Zr2TiNb3 [#187] by LDA (remark: doubtful: it includes the strain energy of another functional's geometry) → ΔE_mix vs. P-6m2 ZrTi2 and P-6m2 ZrNb2 15.56 meV atom⁻¹